Task: estimate the r2SCAN+SOC result for a (1 1 0)-oriented surface of CdSbSe2I [C2/m] (7.9 Å thick film) (remark: doubtful: it includes the strain energy of another functional's geometry).
Answer: surface energy per unit area 0.17 J/m²

Q: What does r2SCAN give for the (100) surface of MgInAl [P4/nmm] (7.7 Å film)?
A: The surface energy per unit area is 0.68 J/m².

Task: estimate the PET-OMAD-S (machine-learned potential) result for Sr2Ir2Sn [C2/c].
Answer: Hill-averaged shear modulus GH 34.94 GPa, Hill Young's modulus EH 90.43 GPa, VRH Poisson's ratio 0.294, longitudinal wave velocity of the polycrystalline aggregate 3.582 km s⁻¹, S-wave velocity of the polycrystalline material 1.935 km s⁻¹ and Debye temperature from elastic constants 222.5 K

Q: What does r2SCAN give for Fe8Al5ZnGe2 [I4mm] (dopants far apart)?
A: The mean density of states in a window of roughly ±0.4 eV centred on EF is 0.635 states/eV per atom, the spin polarisation in the vicinity of the Fermi level is -17.23 %, the total magnetic moment per cell is 18.36 Bohr magnetons and the largest on-site spin moment is 2.639 Bohr magnetons.

Task: estimate the HSE06 result for a (1 1 0)-oriented surface of CoGaGe [F-43m] (5.9 Å thick film).
Answer: computed bandgap energy 0.00 eV

Q: What does PBEsol give for Mg-site Co (Co_Mg) in wurtzite MgTe [P6_3mc] (substitution level 1/24) (remark: doubtful)?
A: The computed widest band gap in the vicinity of the Fermi level is 1.035 eV.
In the lab, undoped MgTe (β, wurtzite, P63mc) shows a band gap of 3.49 eV (direct).

Task: estimate the HSE06 result for La2Ni4GeSi3 [P-4m2].
Answer: mean density of states in a window of roughly ±0.4 eV centred on EF 0.458 states/eV per atom

Task: estimate the r2SCAN+rVV10 result for a sheet of Hf2TiS5Se [Cm] (1 layer).
Answer: IP 6.30 eV

Task: estimate the BEEF-vdW result for Zn-site Li (Li_Zn) in CaZnSi [P6_3/mmc] (substitution level 1/8).
Answer: mean density of states in a window of roughly ±0.4 eV centred on EF 0.245 states/eV per atom

Task: estimate the HSE06 result for Ni substituting for Si in Fe5Si3 [P63/mcm] (1 in 12).
Answer: mean density of states in a window of roughly ±0.4 eV centred on EF 0.240 states/eV per atom, spin polarisation in the vicinity of the Fermi level -31.48 %, total magnetic moment per cell 48.61 Bohr magnetons and largest on-site spin moment 3.184 Bohr magnetons

Q: What does LDA give for Zn substituting for Si in IrNiSi [F-43m] (1 in 8)?
A: The mean density of states in a window of roughly ±0.4 eV centred on EF is 0.537 states/eV per atom.

Q: What does HSE06+D3 give for a nanosheet of In4Se3S [Pm] (2 layers thick)?
A: The computed smallest direct gap is 1.957 eV.

Q: What does HISS give for a neutral H interstitial in Y6BiP2Te3 [P-1] (36-atom cell)?
A: The mean density of states in a window of roughly ±0.4 eV centred on EF is 0.243 states/eV per atom.

Task: estimate the r2SCAN result for a neutral Ag-site vacancy (V_Ag) in a sheet of AgCoCl3 (20 atoms per supercell) (remark: not the ground state).
Answer: computed widest band gap in the vicinity of the Fermi level 1.165 eV and computed HOMO-LUMO energy gap ΔEHL 0.000 eV

Task: estimate the HSE06 result for a (11-20)-oriented surface of Ni2Au3CuSn6 [P-31m] (3.6 Å thick film).
Answer: work function 4.62 eV

Q: What does PBE0 give for Ca6SnSiO2 [I4/mmm] (remark: doubtful: it includes the strain energy of another functional's geometry)?
A: The mixing energy relative to Ca3SiO and Ca3SnO in the Pnma structure is 11.53 meV per atom.

Task: estimate the PBEsol result for LaY3Lu2N6 [C2] (remark: doubtful: the cell and its end members may not have kept one structure).
Answer: mixing energy relative to LaY5N6 and LaLu5N6 in the C2/m structure 6.091 meV per atom

Task: estimate the r2SCAN result for the (100) surface of Ba2HfSe4 [I4/mmm] (5.1 Å film).
Answer: surface energy per unit area 0.33 J/m²

Task: estimate the rev-vdW-DF2 result for HfTiSnSe2S4 [Cm] (remark: doubtful: the gap is so narrow that the bands may be inverted).
Answer: orientationally averaged effective hole mass (harmonic average) 0.449 m0

Task: estimate the MACE-MPA-0 (machine-learned potential) result for Co2Pt3Mn4 [C2/m].
Answer: Hill-averaged shear modulus GH 69.65 GPa, Hill Young's modulus EH 178.8 GPa, max. Γ phonon freq. (computed cell) 211.9 cm^-1, VRH Poisson's ratio 0.283, longitudinal wave velocity of the polycrystalline aggregate 4.319 km s⁻¹ and S-wave velocity of the polycrystalline material 2.375 km s⁻¹

Task: estimate the HSE06 result for a neutral Al-on-P antisite (next to 1 Al and 3 In) in In2Al3P4Sb [Cm] (30-atom cell) (remark: doubtful: the moment doesn't fit the electron count, so bands are partly filled on this k-mesh).
Answer: computed widest band gap in the vicinity of the Fermi level 0.694 eV, computed HOMO-LUMO energy gap ΔEHL 0.000 eV, total magnetic moment per cell 1 Bohr magnetons and largest on-site spin moment 0.168 Bohr magnetons

Q: What does PET-OMat-S (machine-learned potential) give for NiCuTe [P4/nmm]?
A: The formation enthalpy is -0.09 eV atom⁻¹.

Q: What does PBEsol give for Si-site Zn (Zn_Si) (6-fold site) in Zr2Ni12Si7 [P-3] (substitution level 1/14) (remark: doubtful: the average over energy may be far from the value at the Fermi level itself, and can even change the other way)?
A: The mean density of states in a window of roughly ±0.4 eV centred on EF is 0.533 states/eV per atom.

Task: estimate the r2SCAN+SOC result for a (0 0 1)-oriented surface of Sc3GeS2 [Immm] (22.3 Å thick film).
Answer: mean density of states in a window of roughly ±0.2 eV centred on EF 0.331 states/eV per atom

Q: What does r2SCAN+D3(BJ) give for a neutral S antisite on the Se site (S_Se) in TiMo3S6Se2 [Pmm2] (24 atoms per supercell)?
A: The mean density of states in a window of roughly ±0.4 eV centred on EF is 0.316 states/eV per atom.

Q: What does PET-MAD-S 1.6 (machine-learned potential) give for Au substituting for Ir in RuIr2Si2 [P-3m1] (1 in 12)?
A: The substitution energy is 0.75 eV.

Task: estimate the r2SCAN result for K2PdCdHgCl8 [Cm].
Answer: mean atomic volume 26.1 Å^3/atom

Task: estimate the SOGGA result for a neutral Ga-site vacancy (V_Ga) (next to 3 As and 1 P) in Ga3Al3PAs5 [Pmm2] (pure-element reservoirs, 24-atom supercell) (remark: doubtful: it includes the strain energy of another functional's geometry).
Answer: defect formation enthalpy ΔHf 3.64 eV

Task: estimate the r2SCAN result for a neutral Nb-site vacancy (V_Nb) (site 2 of 3) in Nb5Ge [Cmmm] (24 atoms per supercell).
Answer: largest displacement magnitude among host-lattice atoms 0.139 Å

Q: What does r2SCAN give for O-site Si (Si_O) (next to 4 Ca) in cubic pyrochlore Ca2Nb2O7 (substitution level 1/28)?
A: The cell parameter a is 10.58 Å, the average distance from the impurity site to the 4 nearest atoms is 2.652 Å and the per-atom volume change ΔV/V0 is 3.892 %.

Q: What does PET-OMAD-S (machine-learned potential) give for Cd3Hg9S10Se2 [Pm]?
A: The K0 is 57 GPa.

Task: estimate the PBEsol result for a (11-20)-oriented surface of La2NiZnO6 [R-3] (8.2 Å thick film).
Answer: surface energy per unit area 1.18 J/m²